formula, symmetry, system, method, remark, magnetic moment [μB per atom]
TbNi2Ge2, I4/mmm, "(100) surface, 4.0 Å film", HSE06, -, 1.27
Ti2Rh3, -, "(001) film, about 8 Å thick, with Co for the outermost Rh", WC, -, 0.17
Ba2CaRuFe2O9, P-3m1, -, PBEsol, -, 0.66
Zn2VO4 (100) surface, C2/m, film thickness 5.1 Å, PBEsol, -, 0.14
RuRh2Co (110) surface, P4/mmm, film thickness 3.7 Å, LDA, -, 0.61
FeNiSe4, C2/m, "nanosheet, 1 ML", HSE06, -, 0.34
CsRb3Gd4Se8, R-3m, -, HISS, -, 1.75
Mn4Co8ZnIn3, Pm-3m, -, PBEsol, -, 1.02
NiCu3Al, R3m, -, OFR2, -, 0.03
U2Ni2In (100) surface, P4/mbm, film thickness 3.7 Å, BEEF-vdW, -, 0.93
Pd3Ni (0001) surface, P63/mmc, film thickness 4.4 Å, LDA, -, 0.49
BaMn2Bi2, I4/mmm, -, HSE06, not the ground state, 1.89
Eu2Zn4Si3Ge, Amm2, -, r2SCAN, -, 1.39
WCo5Pt6 (010) surface, Cmmm, film thickness 17.0 Å, HSE06, -, 0.95
V2CoRu, P4/mmm, -, LDA (VWN), -, 0.57
CoNi3Al3 (100) surface, Imm2, film thickness 4.0 Å, HSE06, "doubtful: the cells may be in different spin or electronic states, so their differences needn't come from the stated change", 0.44
GdCuO2 (11-20) surface, R-3m, film thickness 5.4 Å, r2SCAN, -, 1.75
Ti3Pd2 (110) surface, P4/mmm, film thickness 8.0 Å, r²SCAN+rVV10, -, 0.43
LaCeNi2Bi2, P-4m2, -, HSE06, -, 0.17
U2RuC2 (001) surface, I4/mmm, film thickness 6.2 Å, PBEsol, doubtful, 0.37
BaCoTe2O8 (100) surface, C2/m, film thickness 8.5 Å, HISS, -, 0.25
LiCeCu2P2 (11-20) surface, P-3m1, film thickness 4.0 Å, PBEsol+SOC, -, 0.16
CrNiP, Pnma, "(001) surface, 6.7 Å film", optPBE-vdW, not the ground state, 0.66
UIr2Ge2, P4/nmm, "(100) surface, 8.3 Å film", vdW-DF2, not the ground state, 0.36
Cs4CrSe2S2, C2, -, PBEsol, -, 0.22
PuOCl, P4/nmm, -, optB86b-vdW+U, -, 1.67
TiNiAl2 (110) surface, P4/mmm, film thickness 4.0 Å, PBEsol, -, 0.19
Ca2MnI6, R-3, -, HISS, -, 0.56
Ni5O8 (100) surface, C2/m, film thickness 9.0 Å, vdW-DF2, not the ground state, 0.30
Cr2Rh3Pt4 (001) surface, C2/m, film thickness 15.3 Å, r2SCAN, not the ground state; doubtful, 0.34
Hf2CrRh (110) surface, P4/mmm, film thickness 4.5 Å, HISS, -, 0.86
NaCrSe2 (11-20) surface, R3m, film thickness 9.3 Å, r2SCAN, -, 0.75